First-principles data

r2SCAN+rVV10//rev-vdW-DF2 predicts that OH* → H* + O* on O-precovered Rh(211) (7.5 O atoms/nm²) (slab area 1.07 × 10⁻¹⁴ cm² per cell) (remark: the same calculation in rev-vdW-DF2 missed its lab check on clean surfaces' barriers; the slab's lower magnetic state isn't used) has an E_TS − E_IS, with the adsorbed reactant as initial state of 1.36 eV, a reverse reaction barrier with respect to separately adsorbed products of 0.47 eV and a difference in gas-referenced transition-state energy between the covered and clean surfaces (covered − clean) of 0.86 eV.
r²SCAN predicts that an interstitial O2 molecule in amorphous InGaZnO4 of low density (5.53 g/cm³) (charge -2, as a peroxide ion, with O bonded to Ga at 2.00 Å, Ga at 2.12 Å, and O bonded to Ga at 2.02 Å, In at 2.21 Å) (remark: a learned potential made the glass) has a r(O–O) of 1.496 angstrom, a largest harmonic vibrational wavenumber with only the defect atoms free to move of 834 1/cm and a mean Bader atomic charge Q_B of the specified O atoms of -0.73 e.